{"compound": "HCl adsorbed on the Pt(111)(2×2)-O surface with O in fcc hollows at 1/4 ML", "system": "adsorbed without dissociation, 0.94/nm²", "method": "vdW-DF2", "remark": "not checked against measurements; at best metastable, as a reacted form is lower in r2SCAN+rVV10", "Ead (negative values indicate attraction to the surface) [eV]": -0.28}
{"compound": "HNEt2 adsorbed on bare RuAl(110)", "system": "coverage 1.00 per nm², intact", "method": "vdW-DF2", "remark": "the same calculation in r2SCAN+rVV10 missed its lab check", "Ead (negative values indicate attraction to the surface) [eV]": -0.85}
{"compound": "hexafluoroacetylacetone (enol) adsorbed on bare C54-TiSi2(001)", "system": "coverage 0.64 per nm², intact", "method": "optB88-vdW", "remark": "not checked against measurements; the thin slab distorts; the surface is metastable, as it has a lower form", "Ead (negative values indicate attraction to the surface) [eV]": -3.25}
{"compound": "Zr(NMe2)4 adsorbed on Si(100)-(2×1), with one F on each dimer atom", "system": "adsorbed without dissociation, 0.85/nm²", "method": "RPBE-D3//r2SCAN+rVV10", "remark": "not checked against measurements; at best metastable, as a reacted form is lower in r2SCAN+rVV10", "Ead (negative values indicate attraction to the surface) [eV]": -1.02}
{"compound": "EtSH adsorbed on fluorinated monoclinic HfO2(001), with 7.6 bridging F per nm²", "system": "adsorbed without dissociation, 0.95/nm²", "method": "HSE06-D3//r2SCAN+rVV10", "remark": "not checked against measurements; one of several forms of this termination; the surface is metastable, as it has a lower form", "Ead (negative values indicate attraction to the surface) [eV]": -1.25}
{"compound": "AlH2(CH2CHCH2) adsorbed on the Al/Ni termination of NiAl(110)", "method": "r2SCAN+rVV10//rev-vdW-DF2", "remark": "the same calculation in rev-vdW-DF2 missed its lab check", "adsorption energy, with more negative values meaning stronger binding [eV]": -2.45, "formation energy with Al(s), CH4(g) and H2(g) as reference states [eV]": 2.06}
{"compound": "CH3C(O)CHCCH2* on ScSi(010) (Sc/Si termination, cell with c < a < b)", "method": "rev-vdW-DF2", "remark": "this method missed its lab check; the program warned about an electronic state", "adsorption energy, with more negative values meaning stronger binding [eV]": -3.72, "formation energy E_f with respect to gaseous CH4, H2O and H2 [eV]": 3.56}
{"compound": "TDMAH adsorbed on clean Ir(111)", "system": "adsorbed without dissociation, 0.98/nm²", "method": "r2SCAN+rVV10", "remark": "this method missed its lab check", "Ead (negative values indicate attraction to the surface) [eV]": -4.11}
{"compound": "HI adsorbed on β-Si3N4(0001) with 6.0 NH2 and 6.0 NH per nm²", "system": "coverage 0.67 per nm², intact", "method": "RPBE-D3//r2SCAN+rVV10", "remark": "not checked against measurements; at best metastable, as a reacted form is lower in r2SCAN+rVV10", "Ead (negative values indicate attraction to the surface) [eV]": -0.28}
{"compound": "SiF4/TiN(100) adsorption system with a bare substrate", "system": "adsorbed without dissociation, 0.86/nm²", "method": "vdW-DF2", "remark": "the same calculation in r2SCAN+rVV10 missed its lab check", "Ead (negative values indicate attraction to the surface) [eV]": -1.17}
{"compound": "AlMe2Cl adsorbed on GaAs(110), with one OH on each top Ga and one H on each top As", "system": "adsorbed without dissociation, 0.74/nm²", "method": "HSE06-D3//r2SCAN+rVV10", "remark": "not checked against measurements; counts from the monomer, though the vapour can be largely dimers; the surface is metastable, as it has a lower form; at best metastable, as a reacted form is lower in r2SCAN+rVV10", "Ead (negative values indicate attraction to the surface) [eV]": -2.00}
{"compound": "CH3C(CH3)NH on the (321) surface of molybdenum", "method": "r2SCAN+rVV10//rev-vdW-DF2", "remark": "the same calculation in rev-vdW-DF2 missed its lab check", "adsorption energy, with more negative values meaning stronger binding [eV]": -2.60, "formation energy E_f with respect to gaseous CH4, NH3 and H2 [eV]": 0.92}
{"compound": "Ru(η5-C5H5)2 adsorbed on clean Rh(111)", "system": "adsorbed without dissociation, 1.01/nm²", "method": "r2SCAN+rVV10", "remark": "this method missed its lab check; partly dissociated, with a bond stretched by over 18%; at best metastable, as a reacted form is lower in r2SCAN+rVV10", "Ead (negative values indicate attraction to the surface) [eV]": -2.05}
{"compound": "BCl2 adsorbed on hydroxylated α-Al2O3(0001) with 15.3 × 10¹⁴ bridging OH per cm²", "system": "adsorbed without dissociation, 0.73/nm²", "method": "HSE06-D3//r2SCAN+rVV10", "remark": "not checked against measurements", "Ead (negative values indicate attraction to the surface) [eV]": -1.84}
{"compound": "adsorbed SiO on the Ru/Si-terminated (110) surface of CsCl-type RuSi", "method": "rev-vdW-DF2", "remark": "this method missed its lab check; a pose that displaces a surface atom is lower", "adsorption energy, with more negative values meaning stronger binding [eV]": -1.98, "formation energy E_f with respect to gaseous H2O, SiH4 and H2 [eV]": -0.67}
{"compound": "HCHO adsorbed on Si-terminated ZrSi2(021) (axes c < a < b)", "method": "r2SCAN+rVV10//rev-vdW-DF2", "remark": "the same calculation in rev-vdW-DF2 missed its lab check", "adsorption energy, with more negative values meaning stronger binding [eV]": -2.05, "formation energy E_f with respect to gaseous CH4, H2O and H2 [eV]": 0.56}
{"compound": "trimethyl(pyrrolidino)silane adsorbed on Co(0001), with a full layer of H in fcc hollows", "system": "adsorbed without dissociation, 1.19/nm²", "method": "r2SCAN+rVV10", "remark": "not checked against measurements", "Ead (negative values indicate attraction to the surface) [eV]": -0.73}
{"compound": "SiMe3Cl adsorbed on bare MgO(100)", "system": "coverage 0.71 per nm², intact", "method": "ωB97M-V//r2SCAN+rVV10", "remark": "not checked against measurements; at best metastable, as a reacted form is lower in r2SCAN+rVV10", "Ead (negative values indicate attraction to the surface) [eV]": -0.53}
{"compound": "AlCl3 adsorbed on GaN(0001) with OH on 3/4 of the top Ga atoms and H2O on the remaining 1/4", "system": "adsorbed without dissociation, 0.95/nm²", "method": "r2SCAN+rVV10", "remark": "not checked against measurements; the slab has an unscreened polarization field; counts from the monomer, though the vapour can be largely dimers; the surface is metastable, as it has a lower form; a bond of the surface opens", "Ead (negative values indicate attraction to the surface) [eV]": -2.95}
{"compound": "HF adsorbed on bare Ag(111)", "system": "coverage 0.87 per nm², intact", "method": "r2SCAN+rVV10", "remark": "this method missed its lab check", "Ead (negative values indicate attraction to the surface) [eV]": -0.21}
{"compound": "AsH3 adsorbed on bare Ge(100), with buckled dimers (p(2×2))", "system": "coverage 0.78 per nm², intact", "method": "RPBE-D3//r2SCAN+rVV10", "remark": "the same calculation in r2SCAN+rVV10 missed its lab check; at best metastable, as a reacted form is lower in r2SCAN+rVV10", "Ead (negative values indicate attraction to the surface) [eV]": -0.59}
{"compound": "C2H6 adsorbed on the Si/Ti termination of Ti5Si3(0001)", "method": "rev-vdW-DF2", "remark": "this method missed its lab check; the program warned about an electronic state", "adsorption energy, with more negative values meaning stronger binding [eV]": -0.38, "energy of formation from CH4(g) and H2(g) [eV]": 0.34}
{"compound": "SiMe3(NEt2) adsorbed on Si0.5Ge0.5(100)-(2×1), with one H on each dimer atom", "system": "coverage 0.82 per nm², intact", "method": "HSE06-D3//r2SCAN+rVV10", "remark": "not checked against measurements; one random arrangement of the alloy", "Ead (negative values indicate attraction to the surface) [eV]": -0.72}
{"compound": "CO/monoclinic ZrO2(-111) adsorption system, bare surface", "system": "adsorbed without dissociation, 0.75/nm²", "method": "HSE06-D3//r2SCAN+rVV10", "Ead (negative values indicate attraction to the surface) [eV]": -0.54}
{"compound": "Al(CH3CH(CH3)O)I2 adsorbate on a γ-TiAl(110) slab with a terminating Al layer", "method": "r2SCAN+rVV10//rev-vdW-DF2", "remark": "the same calculation in rev-vdW-DF2 missed its lab check; some starts fell apart, so it may be short-lived; the slab's lower magnetic state isn't used", "adsorption energy, with more negative values meaning stronger binding [eV]": -3.02, "formation energy relative to Al(s), CH4(g), H2O(g), HI(g) and H2(g) [eV]": -3.35}
{"compound": "adsorbed SiCl4 on a hydroxylated rutile SnO2(110) slab with 4.7 terminal OH and 4.7 bridging OH per square nanometre", "system": "adsorbed without dissociation, 0.78/nm²", "method": "ωB97M-V//r2SCAN+rVV10", "remark": "not checked against measurements; depends on the slab's thickness", "Ead (negative values indicate attraction to the surface) [eV]": -0.49}
{"compound": "C2H2 adsorbed on the Al/Co termination of CoAl(110)", "method": "rev-vdW-DF2", "remark": "this method missed its lab check", "adsorption energy, with more negative values meaning stronger binding [eV]": -3.06, "energy of formation from CH4(g) and H2(g) [eV]": 1.44}
{"compound": "CpH adsorbed on bare Ru(0001)", "system": "adsorbed without dissociation, 0.99/nm²", "method": "r2SCAN+rVV10", "remark": "this method missed its lab check", "Ead (negative values indicate attraction to the surface) [eV]": -2.69}
{"compound": "1,3-cyclohexadiene molecule adsorbed on the (111) surface of nickel", "system": "chd: 1,3-cyclohexadiene", "method": "rev-vdW-DF2", "remark": "this method missed its lab check", "adsorption energy, with more negative values meaning stronger binding [eV]": -1.80, "energy of formation from CH4(g) and H2(g) [eV]": 4.75}
{"compound": "Ir(acac)(CO)2 adsorbed on Al/Ir-terminated IrAl(110)", "system": "acac: acetylacetonate", "method": "rev-vdW-DF2", "remark": "this method missed its lab check", "adsorption energy, with more negative values meaning stronger binding [eV]": -2.72, "formation energy (reference phases: Ir(s), CH4(g), H2O(g), H2(g)) [eV]": 7.02}
{"compound": "SiH3F adsorbed on W(110)", "method": "RPBE//rev-vdW-DF2", "remark": "the same calculation in rev-vdW-DF2 missed its lab check", "adsorption energy, with more negative values meaning stronger binding [eV]": -2.13, "formation energy E_f with respect to gaseous HF, SiH4 and H2 [eV]": -3.10}
{"compound": "Si2H6 adsorbed on the Si-terminated TaSi2(10-12) surface pre-covered by 6.5 I nm⁻²", "system": "1.53 nm² surface supercell", "method": "r2SCAN+rVV10//rev-vdW-DF2", "remark": "the same calculation in rev-vdW-DF2 missed its lab check on clean surfaces; the surface itself rearranges; an adsorbed state may be short-lived; the search may have missed a lower arrangement of the layer", "adsorption energy, with more negative values meaning stronger binding [eV]": -0.39}